Calculated properties

[SevenNet-0 (machine-learned potential)] As2CuO4 [P4/ncc] (remark: not the ground state): formation enthalpy = -0.99 eV atom⁻¹
[PET-OMAD-S (machine-learned potential)] ordered In0.25Al0.75As [P3m1]: formation enthalpy = -0.35 eV atom⁻¹
[PET-OMAD-S (machine-learned potential)] In5AlN5As [P3m1]: formation enthalpy = -0.11 eV atom⁻¹
[r2SCAN meta-GGA] ordered In0.5Al1.5NAs [Cm]: formation enthalpy = -0.54 eV atom⁻¹
[optB88-vdW] Y5In [P4/mmm]: formation enthalpy = -0.17 eV atom⁻¹
[HSE06 hybrid DFT] ordered Ba0.5Ca0.5AuZn [P-3m1]: formation enthalpy = -0.56 eV atom⁻¹
[HSE06 hybrid DFT] Sc2NiZnSi2 [Pmm2] (remark: doubtful: it includes the strain energy of another functional's geometry): formation enthalpy = -0.71 eV atom⁻¹
[GGA-PBEsol] HfZrGe2O8 [I-4m2]: formation enthalpy = -2.63 eV atom⁻¹
[LAK] BeZn2 [I4/mmm]: formation enthalpy = 0.19 eV atom⁻¹
[DFT-LDA] Zr2RuHg [P4/mmm]: formation enthalpy = -0.52 eV atom⁻¹
[r2SCAN meta-GGA] AuAlTe2 [I-42d]: formation enthalpy = -0.35 eV atom⁻¹
[WC] RbAg2RhF6 [R-3]: formation enthalpy = -1.64 eV atom⁻¹
[vdW-DF2] CaRuRhAs2 [I-4m2] (remark: doubtful: it relaxed to a cell whose proportions differ from the given one's by over 8%): formation enthalpy = -0.60 eV atom⁻¹
[PET-MAD-S 1.6 (machine-learned potential)] SrCaHgP2 [Cmc21]: formation enthalpy = -1.01 eV atom⁻¹
[DFT-LDA] Mn3Fe2 [P4/mmm] (remark: doubtful: it includes the strain energy of another functional's geometry): formation enthalpy = 0.10 eV atom⁻¹
[RPA@r²SCAN] TaNi2Si2 [I4/mmm]: formation enthalpy = -0.41 eV atom⁻¹
[optB88-vdW] ZnInGe3 [Cm] (remark: doubtful: it includes the strain energy of another functional's geometry): formation enthalpy = 0.17 eV atom⁻¹
[r2SCAN meta-GGA] ordered In0.5Al0.5P0.75Sb0.25 [Cm]: formation enthalpy = -0.44 eV atom⁻¹
[rev-vdW-DF2] MgLaY [Cmcm] (remark: doubtful: it includes the strain energy of another functional's geometry): formation enthalpy = -0.04 eV atom⁻¹
[OFR2] CdAg2VS4 [I-4] (remark: doubtful: it includes the strain energy of another functional's geometry): formation enthalpy = -0.54 eV atom⁻¹
[MACE-MPA-0 (machine-learned potential)] Ga3BN2P2 [P-4m2]: formation enthalpy = -0.24 eV atom⁻¹
[PET-OMat-S (machine-learned potential)] ordered HgS0.25Se0.5Te0.25 [R3m]: formation enthalpy = -0.15 eV atom⁻¹
[HSE06 hybrid DFT] CaTaVO6 [Cm]: formation enthalpy = -2.89 eV atom⁻¹
[r2SCAN meta-GGA] gallium antimonide-I: formation enthalpy = -0.23 eV atom⁻¹ [lab value: formation enthalpy = -41.84 kJ/mol (298 K)]